Simulation summary

## Al2Au [I4/mcm], (110) plane strained biaxially by +0.75%
DFT (PBEsol) results
length of lattice vector a: 6.207 Å
unit cell dimension c: 5.382 Å
ρ: 8.040 g cm⁻³
average nearest-neighbor distance ⟨d_NN⟩: 2.658 Å
smallest first-neighbour distance of gold: 2.691 Å
largest Au–ligand distance in the first coordination shell: 2.727 Å
expt.: unstrained Al2Au (fcc, Fm-3m): density = 7.71 g/cm³ (X-ray density from lattice constant)

## Li2RhPtGa4 [R-3m], (0001) plane strained biaxially by +2%
DFT (PBE) results
length of lattice vector a: 4.428 Å
unit cell dimension c: 21.08 Å
ρ: 8.223 g cm⁻³
average nearest-neighbor distance ⟨d_NN⟩: 2.611 Å
smallest first-neighbour distance of rhodium: 2.594 Å
largest Rh–ligand distance in the first coordination shell: 2.688 Å

## Zn3GeO4 [R3m]
rev-vdW-DF2 results
length of lattice vector a: 3.369 Å
unit cell dimension c: 30.70 Å
ρ: 5.494 g cm⁻³
average nearest-neighbor distance ⟨d_NN⟩: 1.994 Å
smallest first-neighbour distance of oxygen: 1.972 Å
largest O–ligand distance in the first coordination shell: 2.040 Å

## alpha-lead(II) oxide [P4/nmm]
rev-vdW-DF2 results
length of lattice vector a: 4.033 Å
unit cell dimension c: 5.040 Å
ρ: 9.045 g cm⁻³
average nearest-neighbor distance ⟨d_NN⟩: 2.341 Å
expt.: a = 3.98, c = 5.023 Å (α-PbO litharge, tetragonal), density = 9.28 g/cm³ (red, tetragonal, 293 K)